| Crystal | Case | Theory | Remark | Isotropic hyperfine parameter a(⁶⁹Ga) [MHz] | Ga-69 dipolar hyperfine constant A_dip (A∥ = A_iso + 2A_dip) [MHz] |
|---|---|---|---|---|---|
| gallium(III) nitride | Mg_Ga–Mn_Ga, charge -1, spin 2, about Cs symmetry, nucleus: Ga with 4 N at 1.92 to 1.96 Å, 3.18 Å from the atom with the most spin, mean of 2 alike | HSE06 | the isotropic part lacks core polarization | 25.5 | 1.56 |